Calculations on rhombohedral Ti2FeIrSb2 [R3m] with r²SCAN yield an enthalpy of formation of -0.62 eV per atom.
With r²SCAN, we obtain for orthorhombic Ti2NbIr [Ama2] an enthalpy of formation of -0.60 eV per atom.
Calculations on LaNiSiH [P4/nmm] with r²SCAN yield an enthalpy of formation of -0.78 eV per atom.
With r²SCAN, we obtain for hexagonal Sc3NiCu2Al3 [P-62m] an enthalpy of formation of -0.55 eV per atom.
With r²SCAN+U, we obtain for triclinic Li8Ti4O11 [P1] an enthalpy of formation of -2.73 eV per atom.
Calculations on BiSn4S5 [I4] with r²SCAN+rVV10 yield an enthalpy of formation of -0.36 eV per atom.
Calculations on tetragonal Sc2CoIr [P4/mmm] with r²SCAN yield an enthalpy of formation of -0.75 eV per atom.
Calculations on orthorhombic Y2Ag3Zn [Fmmm] with r²SCAN yield an enthalpy of formation of -0.30 eV per atom.
With r²SCAN, we obtain for trigonal AgNbF6 [P-31c] an enthalpy of formation of -2.85 eV per atom.
Calculations on hexagonal Mg7In [P-6m2] with r²SCAN yield an enthalpy of formation of -0.05 eV per atom.
With r²SCAN, we obtain for trigonal Hf4InAlC2 [P-3m1] an enthalpy of formation of -0.79 eV per atom.
With r²SCAN+rVV10, we obtain for rhombohedral Rb3Pu3SbSe8 [R-3m] an enthalpy of formation of -1.51 eV per atom.
With r²SCAN, we obtain for tetragonal TaMnPt6 [P4/mmm] an enthalpy of formation of -0.70 eV per atom.
With r²SCAN+rVV10, we obtain for triclinic (C4H6O2N2)(C2H2O4)·2H2O [P-1] an enthalpy of formation of -0.76 eV per atom.
With r²SCAN+rVV10, we obtain for trigonal KYPuCl6 [P-31c] an enthalpy of formation of -2.47 eV per atom.
Calculations on monoclinic Na2PaNpTe4 [P2/m] with r²SCAN+rVV10 yield an enthalpy of formation of -1.20 eV per atom.